We ran r2SCAN+rVV10 on the etch step (*O)3SiF + Cl(g) → (*O)2SiClF + *O• (Cl• breaking the Si-O back bond, from the Si side) on amorphous SiO2 with 4.1 F per nm² (at a site where one Si atom starts bonded to F at 1.56, O at 1.61, O at 1.62, O at 1.63 Å, 1.45 nm² cell) (remark: one patch of a glass that a learned potential made; one site of one small amorphous model; the surface is metastable, as it has a lower form) and found that its bond length of the newly formed Si–Cl bond in the product state is 2.00 Å.